Simulation summary

Formula	Case	Functional	Remark	Result
clean Pt(111) surface	Si atom (in SiH; bonded to H, and to 3 Pt of the surface; one of 2 alike) of reacted Si2H6 (split into 2 × SiH (on Pt) and 4 × H (on Pt)), at a coverage of 0.94/nm²	PBEsol ΔSCF on r2SCAN+rVV10 geometries	its lab check passed, but had no case like this; other products may be lower	Si 2p3/2 core-level binding energy relative to EF (calibrated against one experimental peak) 99.80 eV
bare silicon (111) in the adatom and rest-atom (2×2) reconstruction	surface Si atom (bonded to H and 3 Si; 1.1 Å below the adsorbate-free surface's top heavy atom) beside reacted HBr (split into Br (on Si) and H (on Si)), at a coverage of 0.65/nm²	PBEsol ΔSCF on r2SCAN+rVV10 geometries	its lab check passed, but had no case like this; the real surface's full reconstruction is left out; other products may be lower	Si 2p3/2 core ionization energy (relative to the vacuum level of the surface with no adsorbate, calibrated using one experimental peak) 104.37 eV; Si 2p3/2 binding energy shift relative to the substrate peak 0.15 eV
pristine β-Si₃N₄(0001)	surface Si atom (bonded to 3 N, and to F of the adsorbate; 0.4 Å below the adsorbate-free surface's top heavy atom) beside intact adsorbed CF4, at a coverage of 0.67/nm²	r2SCAN ΔSCF on r2SCAN+rVV10 geometries	its lab check passed, but had no case like this; the surface is metastable, as it has a lower form; at best metastable, as a reacted form is lower	Si 2p3/2 core ionization energy (relative to the vacuum level of the surface with no adsorbate, calibrated using one experimental peak) 107.61 eV; Si 2p3/2 binding energy shift relative to the substrate peak 0.80 eV; Si 2p3/2 XPS shift due to initial-state effects, measured from the substrate's own peak 0.72 eV; final-state (screening) contribution to the Si 2p3/2 binding energy shift from the substrate line 0.08 eV
OH-terminated m-HfO₂(001) (7.6 bridging OH nm⁻²)	Si atom (bonded to 4 F, and to O of the surface) of intact adsorbed SiF4, at a coverage of 0.95/nm²	r2SCAN ΔSCF on r2SCAN+rVV10 geometries	its lab check passed, but had no case like this	Si 2p3/2 core ionization energy (relative to the vacuum level of the surface with no adsorbate, calibrated using one experimental peak) 108.75 eV
Cl-terminated Si₀.₅Ge₀.₅(100)-(2×1) (one Cl per dimer atom)	surface Si atom (bonded to Si and 3 Ge, and to N of the adsorbate; 2.8 Å below the adsorbate-free surface's top heavy atom) beside intact adsorbed NH3, at a coverage of 0.82/nm²	r2SCAN ΔSCF on r2SCAN+rVV10 geometries	one random arrangement of the alloy	Si 2p3/2 core ionization energy (relative to the vacuum level of the surface with no adsorbate, calibrated using one experimental peak) 105.88 eV; Si 2p3/2 binding energy shift relative to the substrate peak 0.57 eV; Si 2p3/2 XPS shift due to initial-state effects, measured from the substrate's own peak 0.51 eV; final-state (screening) contribution to the Si 2p3/2 binding energy shift from the substrate line 0.06 eV
OH-terminated m-ZrO₂(-111) (4.5 bridging OH nm⁻²)	Si atom (bonded to 2 Cl and Si, and to 2 O of the surface) of intact adsorbed Si2Cl6, at a coverage of 0.75/nm²	PBEsol ΔSCF on r2SCAN+rVV10 geometries	its lab check passed, but had no case like this; partly dissociated, with a bond stretched by over 18%; a bond of the surface opens	Si 2p3/2 core ionization energy (relative to the vacuum level of the surface with no adsorbate, calibrated using one experimental peak) 106.80 eV
amorphous SiO₂ bearing 4.1 fluorine atoms per square nanometer	surface Si atom (bonded to 4 O, and to N of the adsorbate; 1.2 Å below the adsorbate-free surface's top heavy atom) beside intact adsorbed HfCp(NMe2)3, at a coverage of 0.69/nm²	r2SCAN ΔSCF on r2SCAN+rVV10 geometries	its lab check passed, but had no case like this; one small patch, and a learned potential made the glass; the surface is metastable, as it has a lower form	Si 2p3/2 core ionization energy (relative to the vacuum level of the surface with no adsorbate, calibrated using one experimental peak) 109.00 eV; Si 2p3/2 binding energy shift relative to the substrate peak -0.51 eV; Si 2p3/2 XPS shift due to initial-state effects, measured from the substrate's own peak -0.01 eV; final-state (screening) contribution to the Si 2p3/2 binding energy shift from the substrate line -0.50 eV
GaN(0001) with 0.75 ML OH and 0.25 ML H₂O together capping every top Ga atom	Si atom (in C3H9Si; bonded to 3 C, and to O of the surface) of reacted SiMe3Cl (split into C3H10OSi (with OH from the slab, with no bond to the surface) and Cl (on Ga)), at a coverage of 0.95/nm²	PBEsol ΔSCF on r2SCAN+rVV10 geometries	its lab check passed, but had no case like this; the slab has an unscreened polarization field; the surface is metastable, as it has a lower form; the slab's own field lowers the top's lines by roughly 0.2 eV against the substrate's; other products may be lower	Si 2p3/2 core ionization energy (relative to the vacuum level of the surface with no adsorbate, calibrated using one experimental peak) 105.74 eV
clean (001)-oriented C54 TiSi₂ surface	Si atom (bonded to 3 H and N, and to Ti of the surface) of intact adsorbed SiH3(NiPr2), at a coverage of 0.64/nm²	r2SCAN ΔSCF on r2SCAN+rVV10 geometries	its lab check passed, but had no case like this; the thin slab distorts; the surface is metastable, as it has a lower form; a bond of the surface opens	Si 2p3/2 core-level binding energy relative to EF (calibrated against one experimental peak) 100.28 eV; Si 2p3/2 binding energy shift relative to the substrate peak 1.30 eV; Si 2p3/2 XPS shift due to initial-state effects, measured from the substrate's own peak 0.62 eV; final-state (screening) contribution to the Si 2p3/2 binding energy shift from the substrate line 0.68 eV